Calculated properties

film of TlInSe2(211) on tetragonal GeO2(110) / r2SCAN+rVV10 with HSE06 band edges / valence band lineup (TlInSe2 measured from GeO2) 3.27 eV
film of SrCaSi(100) on ZnF2(100) / r2SCAN+rVV10 with HSE06 band edges / valence band lineup (SrCaSi measured from ZnF2) 5.73 eV / conduction band lineup (SrCaSi measured from ZnF2) 0.42 eV
film of CuInTe2(110) on cubic CdSe(110) / DFT-HSE06 / valence band lineup (CuInTe2 measured from CdSe) 1.17 eV
film of SiC(111)A (F-43m) on BP(111)B, fit 4 / r2SCAN+rVV10 (remark: not checked against measurements) / valence band lineup (SiC measured from BP) -1.11 eV / conduction band lineup (SiC measured from BP) -0.80 eV
I-42d CuInSe2(110) on I-42d CuGaTe2(110) / DFT-HSE06 / valence band lineup (CuInSe2 measured from CuGaTe2) -0.48 eV
film of Cu2CdSnS4(001) on PdS2(001) / r2SCAN+rVV10 with HSE06 band edges / valence band lineup (Cu2CdSnS4 measured from PdS2) -0.06 eV / conduction band lineup (Cu2CdSnS4 measured from PdS2) 0.11 eV
film of rhombohedral MoS2(0001) on SnS2(0001) / r2SCAN+rVV10 with HSE06 band edges / valence band lineup (MoS2 measured from SnS2) 1.63 eV / conduction band lineup (MoS2 measured from SnS2) 0.76 eV
film of NdB3O6(10-1) on InGaN2(100) [wurtzite (11-20)] / r2SCAN+rVV10 with HSE06 band edges (remark: 4f levels left out) / valence band lineup (NdB3O6 measured from InGaN2) -1.75 eV / conduction band lineup (NdB3O6 measured from InGaN2) 4.11 eV
P-3m1 CaMg2Sb2(0001) on P-3m1 AgScSe2(10-12) / r2SCAN+rVV10 with HSE06 band edges / valence band lineup (CaMg2Sb2 measured from AgScSe2) 0.62 eV / conduction band lineup (CaMg2Sb2 measured from AgScSe2) 0.44 eV
film of SnO(001) on Zn2SnO4(001) [spinel (100)] / r2SCAN+rVV10 with HSE06 band edges / valence band lineup (SnO measured from Zn2SnO4) 1.89 eV / conduction band lineup (SnO measured from Zn2SnO4) -0.69 eV
film of Si(110) on Ca2Nb2O7(110) / r2SCAN+rVV10 with HSE06 band edges / valence band lineup (Si measured from Ca2Nb2O7) 2.41 eV / conduction band lineup (Si measured from Ca2Nb2O7) 0.60 eV
film of AlGaAs2(100) [zincblende (110)] on AlInAs2(100) [zincblende (110)] / DFT-HSE06 (remark: not checked against measurements) / valence band lineup (AlGaAs2 measured from AlInAs2) -0.16 eV / conduction band lineup (AlGaAs2 measured from AlInAs2) 0.19 eV